Task: estimate the r2SCAN meta-GGA result for an O atom (bonded to 3 In and 1 Ga; 2.45 Å from the defect) at an O vacancy (charge 0; the missing O was bonded to 3 In; nearest metals In at 1.7 Å, In at 1.9 Å, In at 2.3 Å, In at 3.1 Å and Ga at 3.3 Å) in amorphous indium gallium zinc oxide with an atomic ratio of In:Ga:Zn = 2:1:1 (remark: such values missed their lab check; a learned potential made the glass).
Answer: ¹⁷O quadrupolar coupling constant C_Q 2.38 MHz and quadrupolar asymmetry parameter ηQ 0.64

Q: What does r2SCAN with semicore states give for an O atom (bonded to 2 In and 1 Ga at 1.86 to 2.14 Å) in amorphous InGaZnO4 (cooled at 270 K/ps) (defect-free, quenched sample 7) (remark: such values missed their lab check; a learned potential made the glass)?
A: The ¹⁷O quadrupolar coupling constant C_Q is 5.17 MHz.

Task: estimate the LAK on r2SCAN geometries result for an O atom (bonded to 2 In and 1 Ga; 3.24 Å from the defect) at interstitial H (charge +1; as a hydroxyl; nearest metals In at 2.7 Å, In at 2.7 Å, In at 2.9 Å, Ga at 2.9 Å and In at 3.0 Å) in amorphous indium-gallium oxide (1:1 In:Ga) (remark: such values missed their lab check; a learned potential made the glass).
Answer: ¹⁷O quadrupolar coupling constant C_Q 4.96 MHz

Task: estimate the r2SCAN meta-GGA result for an O atom (bonded to 2 Ga and 1 Zn; 2.79 Å from the defect) at an O vacancy holding one H (charge +1; as H on metal; the missing O was bonded to 1 Ga and 2 Zn; nearest metals Ga at 1.7 Å, Zn at 1.9 Å, Zn at 2.9 Å, Ga at 3.4 Å and Zn at 3.4 Å) in amorphous indium gallium zinc oxide with an atomic ratio of In:Ga:Zn = 1:1:4 (remark: such values missed their lab check; a learned potential made the glass).
Answer: ¹⁷O quadrupolar coupling constant C_Q 4.98 MHz and quadrupolar asymmetry parameter ηQ 0.06